* ordered Sn$_{0.75}$Si$_{0.25}$O$_{2}$ [Cmmm, #65], Pmmm chemical order, 50% hetero-pairs: rigid-ion Morse (force field) volume 11.0 Å³/atom
* HfTi$_{2}$VO$_{8}$ [Cm, #8], (001)-plane biaxial strain: -1.5%: SevenNet-0+D3(BJ) (machine-learned potential) volume 12.4 Å³/atom